Within PBEsol, CsK3Au2BiSb (No. 6) is found to have an enthalpy of formation of -0.43 eV/atom.
SrMgC2O6 (R-3) was studied in RPA@r²SCAN, where its enthalpy of formation equals -2.35 eV/atom.
Within r2SCAN, NaAlTe2 (No. 115) is found to have an enthalpy of formation of -0.78 eV/atom.
Within r2SCAN, Tl2PdClBr3 (No. 38) is found to have an enthalpy of formation of -0.90 eV/atom.
Within PET-MAD-S 1.6+D3(BJ) (machine-learned potential), MgZnSi2P4 (No. 82) is found to have an enthalpy of formation of -0.45 eV/atom.
Within RPA@r²SCAN, WRu2Ni (I4/mmm) is found to have an enthalpy of formation of 0.06 eV/atom.
Within r²SCAN+D3(BJ), W2Zr2S7Se (P3m1) is found to have an enthalpy of formation of -1.18 eV/atom.
aluminium monoxycarbide (Al2CO) (No. 122) was studied in PBEsol, where its enthalpy of formation equals -1.25 eV/atom.
Within PET-OMAD-S (machine-learned potential), AgAlSeS (I212121) is found to have an enthalpy of formation of -0.66 eV/atom.
Mg2HgZn3S6 (No. 156) was studied in r2SCAN, where its enthalpy of formation equals -1.07 eV/atom.
In5AlAs3P3 (No. 156) was studied in PBEsol, where its enthalpy of formation equals -0.23 eV/atom.
Within r²SCAN+SOC, Sr4PbTe3Se2 (No. 8) (remark: doubtful: it includes the strain energy of another functional's geometry) is found to have an enthalpy of formation of -1.81 eV/atom.